First-principles data

We ran transition-state theory on ωB97M-V//r2SCAN+rVV10 on the reaction O-H* + HfCl4 → O-HfCl3* + HCl at a full inhibitor layer of bis(dimethylamino)dimethylsilane (bound by SiMe2(NMe2)2 + H* → SiC4H12N* + C2H7N; 0.7 per nm²) on methylated amorphous SiO2 (a model of SiOCH), with 2.8 Si-CH3 and 1.4 OH per nm² (1.45 nm² cell, gas at 10 Pa) (remark: not checked against measurements; one patch of a glass that a learned potential made; the slab may have a lower form; with estimated vibrations) and found that its Arrhenius Ea of the reaction from the adsorbed state at 250 °C is 0.61 eV, its base-10 logarithm of the unimolecular rate constant from the adsorbed state in s⁻¹ at 250 °C is 6.7, its common logarithm of the rate coefficient for the reverse process (per second) at 250 °C is 8.3, its Ea for desorption of the gaseous product (Arrhenius, 250 °C) is 0.27 eV, its log10 k_des (k_des in s⁻¹) for the gaseous product at 250 °C is 11.4 and its base-10 logarithm of the reactive sticking coefficient, 250 °C is -5.7.